Sr3FeRuO8 (R3m) by DFT-LDA (remark: doubtful: it includes the strain energy of another functional's geometry) → ΔEf -2.29 eV/atom
Ni₇Ge (P-6m2) by r²SCAN-L (remark: doubtful: it includes the strain energy of another functional's geometry) → ΔEf -0.07 eV/atom
Hg₂Zn₂S₃Te (R3m) by DFT (PBEsol) → ΔEf -0.38 eV/atom
InSnSe (R-3m) by optPBE-vdW → ΔEf -0.28 eV/atom
Zr₃IrCoNiAl₃ (P-62m) by vdW-DF-C09 (remark: doubtful: it includes the strain energy of another functional's geometry) → ΔEf -0.74 eV/atom
Ca2TaPbO6 (R3) by DFT (PBEsol) → ΔEf -2.54 eV/atom
Zr₂TiGe₂ (P4/mbm) by optB86b-vdW (remark: doubtful: it includes the strain energy of another functional's geometry) → ΔEf -0.80 eV/atom
CuZnGa₂ (Cmcm) by r²SCAN+SOC → ΔEf 0.01 eV/atom
Sc4CoPd2Zn (R-3m) by PET-OMat-S (machine-learned potential) → ΔEf -0.62 eV/atom
C₆H₈In₂O₄ (P-1) by rVV10 → ΔEf -0.53 eV/atom
ZnFeO₂ (Pmmm) by hybrid DFT (HSE06) (remark: doubtful: it includes the strain energy of another functional's geometry) → ΔEf -1.43 eV/atom
B2 CaTe by DFT (PBEsol) → ΔEf -1.46 eV/atom [observed: CaTe (B1, Fm-3m): formation enthalpy -263.6 kJ/mol (298.15 K)]
Pt3BiSb2 (Cmcm) by r²SCAN+rVV10+SOC (remark: doubtful: it includes the strain energy of another functional's geometry) → ΔEf -0.30 eV/atom
Fe₆Al₅Ga₃ (Pm) by DFT (PBEsol) → ΔEf -0.20 eV/atom
MoReS₄ (P-6m2) by rev-vdW-DF2 → ΔEf -0.71 eV/atom
W₄AuGeC₂ (P-6m2) by DFT-LDA → ΔEf 0.11 eV/atom
RePt₃S₈ (C2/m) by SOGGA (remark: doubtful: it includes the strain energy of another functional's geometry) → ΔEf -0.33 eV/atom
GaAl₄As₄Sb (Imm2) by MACE-MPA-0 (machine-learned potential) → ΔEf -0.40 eV/atom
Ag₃Mn₃VTe₈ (R-3m) by PET-OMat-S (machine-learned potential) → ΔEf -0.15 eV/atom
Ba₃IrO₅ (Immm) by DFT (PBEsol) → ΔEf -2.13 eV/atom
MgHg₂STe₂ (P3m1) by PET-MAD-S 1.6 (machine-learned potential) → ΔEf -0.57 eV/atom
C6H4BClF3PO2 (C2/c) by r²SCAN+D3(BJ) → ΔEf -0.78 eV/atom
BaCu₂Al (R-3m) by SevenNet-l3i5 (machine-learned potential) → ΔEf -0.21 eV/atom
W₂TiSe₄Te₂ (P3m1) by r²SCAN+rVV10 → ΔEf -0.56 eV/atom